First-principles data

Within r²SCAN, the (010) surface of Rb2HOCl in P21/m (4.4 Å film) is found to have a computed band gap of 3.82 eV.

Sn3Ge5Se5Te3 in Pm was studied in HSE, where its computed widest gap near the Fermi level equals 0.985 eV and its computed gap between filled and empty levels equals 0.985 eV.